Compound & Space group & Theory & Result \\
\hline
Au3GaSn2 & I4/mmm & DFT (r2SCAN) & Im ε_inter at ħω = 0.5 eV 79; Im ε_inter at ħω = 0.75 eV 29; Im ε_inter at ħω = 1 eV 26; Im ε_inter at ħω = 1.25 eV 23; Im ε_inter at ħω = 1.5 eV 23; Im ε_inter at ħω = 2 eV 21 \\
ScZrRuCu & F-43m & DFT (r2SCAN) & Im ε_inter at ħω = 3 eV 15; Im ε_inter at ħω = 5 eV 11 \\
Ca3Au2In9 & Immm & DFT (r2SCAN) & Im ε_inter at ħω = 3 eV 13; Im ε_inter at ħω = 5 eV 4.1 \\
TiNbS4 & C2/m & r²SCAN+rVV10 & Im ε_inter at ħω = 0.5 eV 3.6; Im ε_inter at ħω = 0.75 eV 7.4; Im ε_inter at ħω = 1 eV 7.5; Im ε_inter at ħω = 1.25 eV 9.3; Im ε_inter at ħω = 1.5 eV 11; Im ε_inter at ħω = 2 eV 11 \\
NbMnRuAl & F-43m & DFT (r2SCAN) & Im ε_inter at ħω = 3 eV 24; Im ε_inter at ħω = 5 eV 12 \\
Mo2MnB2 & Immm & DFT (r2SCAN) & Im ε_inter at ħω = 0.5 eV 58; Im ε_inter at ħω = 0.75 eV 45; Im ε_inter at ħω = 1 eV 34; Im ε_inter at ħω = 1.25 eV 30; Im ε_inter at ħω = 1.5 eV 32; Im ε_inter at ħω = 2 eV 25 \\
LaRhPdP2 & P4/nmm & DFT (r2SCAN) & Im ε_inter at ħω = 3 eV 12; Im ε_inter at ħω = 5 eV 8.4 \\
Ag3Zn8Ga2 & R-3m & DFT (r2SCAN) & Im ε_inter at ħω = 0.5 eV 111; Im ε_inter at ħω = 0.75 eV 89; Im ε_inter at ħω = 1 eV 69; Im ε_inter at ħω = 1.25 eV 48; Im ε_inter at ħω = 1.5 eV 41; Im ε_inter at ħω = 2 eV 27 \\
VIr3 & Pmmn & DFT (r2SCAN) & Im ε_inter at ħω = 3 eV 37; Im ε_inter at ħω = 5 eV 10 \\
PaCoP & P-3m1 & DFT (r2SCAN) & Im ε_inter at ħω = 0.5 eV 35; Im ε_inter at ħω = 0.75 eV 24; Im ε_inter at ħω = 1 eV 26; Im ε_inter at ħω = 1.25 eV 21; Im ε_inter at ħω = 1.5 eV 26; Im ε_inter at ħω = 2 eV 24 \\
SrPd2Ge & R-3m & DFT (r2SCAN) & Im ε_inter at ħω = 3 eV 5.0; Im ε_inter at ħω = 5 eV 5.4 \\
La2AgGa2 & C2/m & DFT (r2SCAN) & Im ε_inter at ħω = 3 eV 8.7; Im ε_inter at ħω = 5 eV 8.1 \\
CmIr2 & Fd-3m & DFT (r2SCAN) & Im ε_inter at ħω = 0.5 eV 84; Im ε_inter at ħω = 0.75 eV 76; Im ε_inter at ħω = 1 eV 66; Im ε_inter at ħω = 1.25 eV 47; Im ε_inter at ħω = 1.5 eV 48; Im ε_inter at ħω = 2 eV 36 \\
Sc2MgIr3 & Cmmm & DFT (r2SCAN) & Im ε_inter at ħω = 0.5 eV 55; Im ε_inter at ħω = 0.75 eV 17; Im ε_inter at ħω = 1 eV 11; Im ε_inter at ħω = 1.25 eV 23; Im ε_inter at ħω = 1.5 eV 26; Im ε_inter at ħω = 2 eV 14 \\
LaPd5Au2 & I4/mmm & DFT (r2SCAN) & Im ε_inter at ħω = 3 eV 13; Im ε_inter at ħω = 5 eV 8.4 \\
Sc4CuGa3 & R-3m & DFT (r2SCAN) & Im ε_inter at ħω = 0.5 eV 15; Im ε_inter at ħω = 0.75 eV 9.5; Im ε_inter at ħω = 1 eV 14; Im ε_inter at ħω = 1.25 eV 23; Im ε_inter at ħω = 1.5 eV 28; Im ε_inter at ħω = 2 eV 23 \\